First-principles data

barium strontium tantalum nitride (Ba3Sr3Ta2N6) (space group Pm, #6)
functional: DFT-HSE06
average nearest-neighbor distance around Sr (CN = 4): 2.724 Å
average nearest-neighbor distance around Ba (CN = 4): 2.839 Å